Calculated properties

Ba3SnO(100) on K2Se3(010)
functional: r2SCAN+rVV10
remark: this method failed a lab check: work of separation
interfacial work of separation: 2.10 J/m²

CoAsS(010) on ZnSe(100)
functional: r2SCAN+rVV10
interfacial work of separation: 0.86 J/m²
shortest interatomic distance across the interface: 2.39 Å
dipole potential step across the interface: 0.51 eV

CuS2(100) on monoclinic Al2O3(100)
functional: r2SCAN+rVV10
remark: this method failed a lab check: work of separation
interfacial work of separation: 0.41 J/m²

Al5C3N(0001) on InAs(111)A
functional: r2SCAN+rVV10
interfacial work of separation: 0.60 J/m²
shortest interatomic distance across the interface: 2.73 Å
dipole potential step across the interface: -0.68 eV

Ca4As2O(001) on CaF2(111)
functional: r2SCAN+rVV10
interfacial work of separation: 0.58 J/m²
shortest interatomic distance across the interface: 2.26 Å
dipole potential step across the interface: 0.52 eV

ScPt3(110) on Nb5Se4(100)
functional: r2SCAN+rVV10
interfacial work of separation: 1.69 J/m²
shortest interatomic distance across the interface: 2.41 Å
contact potential difference Φ(ScPt3) − Φ(Nb5Se4): 0.74 eV

Al(001)/Nb-terminated NbB2(0001)
functional: r2SCAN+rVV10
interfacial work of separation: 4.47 J/m²
work of adhesion (lesser of the work of separation and twice the metal surface energy): 2.39 J/m²
contact angle: 0 °
interfacial separation: 2.19 Å

Pb2ZrTiO6(110) [perovskite (100)] on NaCl(110)
functional: r2SCAN+rVV10
interfacial work of separation: 0.76 J/m²
shortest interatomic distance across the interface: 2.33 Å
dipole potential step across the interface: -0.25 eV

NiSi(001) on RbAlF4(001)
functional: r2SCAN+rVV10
remark: this method failed a lab check: work of separation
interfacial work of separation: 0.22 J/m²

Fm-3m Pd(111) on P63/mmc V2AlC(0001)
functional: r2SCAN+rVV10
interfacial work of separation: 5.41 J/m²
shortest interatomic distance across the interface: 2.30 Å
contact potential difference Φ(Pd) − Φ(V2AlC): 0.41 eV

LaRu2(100) on TiAl(001)
functional: r2SCAN+rVV10
interfacial work of separation: 4.67 J/m²
shortest interatomic distance across the interface: 2.46 Å
contact potential difference Φ(LaRu2) − Φ(TiAl): -0.95 eV

tetragonal MoO2(100) on SiGe(110)
functional: r2SCAN+rVV10
remark: this method failed a lab check: work of separation
interfacial work of separation: 1.59 J/m²